Formula & Space group & Method & Result \\
\hline
monoclinic RbBiBeS$_{3}$ & P2$_{1}$/m & r2SCAN+rVV10 & electron DOS mass m$_{de}$ 1.2 m_0; conduction band effective density of states N$_{c}$ at 300 K 3.4e+19 per cm³; energy offset of the second conduction band from the first 0.91 eV; effective mass (holes) 1.5 m_0; valence-band density-of-states effective mass 4.6 m_0; 300 K effective density of valence-band states N$_{V}$ 2.5e+20 per cm³ \\
cubic Fr$_{2}$LiBiBr$_{6}$ & Fm-3m & r2SCAN+rVV10 & convex hull distance ΔE$_{hull}$ 0.0 meV atom⁻¹; crystallographic density D$_{x}$ 5.50 g/cm3; formation energy per atom including spin-orbit coupling -1.498 eV per atom \\